Calculated properties

DD-PBE0 on HSE06 geometries predicts that the Cu_i–Mg_Hf pair in monoclinic HfO2 (charge +2, spin 1/2, about C1 symmetry, nucleus: O with 2 Hf at 2.12 to 2.17 Å and 1 Mg at 2.15 Å, with the most spin) has an isotropic hyperfine parameter a for ¹⁷O of -41.9 MHz, an A_dip(¹⁷O) (A∥ = A_iso + 2A_dip) of -119 MHz, an oxygen-17 quadrupole coupling constant (QCC) of -14.2 MHz and a Voronoi spin population of the atom of 0.791 electrons.